Crystal & Case & Theory & Remark & Result \\
\hline
reaction Ru(CH2CHCHCH2)(PhEt)* + O* → Ru(CH2CHCHCH2)* + cyclo[C(CH2CH3)CH(O)CHCHCHCH]* on Ru(10-11) & PhEt: ethylbenzene & optB88-vdW//rev-vdW-DF2 & this method puts whole depositions too far uphill & reaction energy (each species adsorbed separately) 0.85 eV \\
bond-breaking step that turns adsorbed CH$_3$C into adsorbed CH$_2$C plus hydrogen adatom on N/Ti-terminated TiN(100) & - & RPBE//rev-vdW-DF2 & not checked against measurements & reaction energy (each species adsorbed separately) 0.61 eV \\
α-Al$_2$O$_3$(0001), hydroxylated, 15.3 bridging OH groups/nm² & reaction O-H* + O-SiH2I* → (O)2SiH2* + HI (later ligand exchange; following O-H* + SiH2I2 → O-SiH2I* + HI; the grafted Si is bonded to one O of the surface), slab model with a 1.37 nm² lateral cell & ωB97M-V//r2SCAN+rVV10 & not checked against measurements & reaction energy (to the separated products, at the best site found) 0.56 eV \\
reaction Al(CH3CH(CH2)CH3)2(N(CH3)2)* → Al(CH3CH(CH2)CH3)(N(CH3)2)* + CH3CH(CH2)CH3* on Al/Sc-terminated Al3Sc(111) & - & rev-vdW-DF2 & this method puts whole depositions too far uphill & reaction energy (each species adsorbed separately) -0.14 eV \\
HF* + O* → OH* + F* on Mo(110) & - & r2SCAN+rVV10//rev-vdW-DF2 & not checked against measurements & reaction energy (each species adsorbed separately) -0.71 eV \\
surface reaction RhO(Me-amd)(ads) → Rh(Me-amd)(ads) + O(ads) on Rh(111) & Me-amd: N,N'-dimethylacetamidinate & rev-vdW-DF2 & this method puts whole depositions too far uphill & reaction energy (each species adsorbed separately) 0.18 eV \\
the reaction SiH2Cl2* → SiH2Cl* + Cl* on Ni/Si-terminated NiSi(111) precovered with 1.9 acac per nm² & 1.54 nm² cell, acac: acetylacetonate & r2SCAN+rVV10//rev-vdW-DF2 & not checked against measurements & reaction energy (each species adsorbed separately) -1.15 eV \\
CH$_3$C(CH$_2$)CH$_3$* dissociation to CH$_3$C(CH)CH$_3$* + H* over the hexagonal MoSi$_2$(10$\bar{1}$1) surface with Si termination & - & optB88-vdW//rev-vdW-DF2 & not checked against measurements & reaction energy (each species adsorbed separately) 0.20 eV \\